First-principles data

r2SCAN+rVV10 shifted to the HSE06 gap predicts that orthorhombic Ca₄SbS₂ [Cmcm] has a refractive index at long wavelengths of 2.82, an electronic permittivity of 7.97, a refractive index at 589 nm of 2.45, a birefringence at long wavelengths of 0.197, a birefringence at 589 nm of 0.163 and an onset of direct absorption at 1 per μm of 1.00 eV.
r2SCAN predicts that cubic BeO [F-43m] has a shear modulus of 166 GPa, a Young's modulus of 399 GPa, a Poisson ratio of 0.20, a density of 3.04 g/cm³, a hydrostatic bulk modulus of 225 GPa and a universal anisotropy index of 0.77. Experiment gives BeO (P63mc) a Poisson's ratio of 0.26 (ceramic) and a density of 2.9 g/cm³ (293 K). Experiment gives BeO (wurtzite, P63mc) a shear modulus of 165.33 GPa (298 K, Hill average from single-crystal constants, ultrasonic pulse), a Young's modulus of 310 GPa (ceramic, 298 K) and a bulk modulus of 212 GPa (K' fixed at 4).
r2SCAN+rVV10 predicts that monoclinic Sn₂MgPbCl₈ [P2/m] has an electrons per atom (filled shells, Pb 6s) of 2.0, a band centre from the valence band top (filled shells, Pb 6s) of -6.70 eV, an electrons per atom (filled shells, Pb 6p) of 1.2, an electrons per atom (filled shells, Sn 5s) of 2.0, a band centre from the valence band top (filled shells, Sn 5s) of -4.60 eV and an electrons per atom (filled shells, Sn 5p) of 1.3.
r2SCAN predicts that orthorhombic Zr₂Sc [Cmcm] has an elastic constant (C11) of 152 GPa, an elastic constant (C12) of 46.7 GPa, an elastic constant (C13) of 50.1 GPa, an elastic constant (C22) of 146 GPa, an elastic constant (C23) of 52.3 GPa and an elastic constant (C33) of 143 GPa.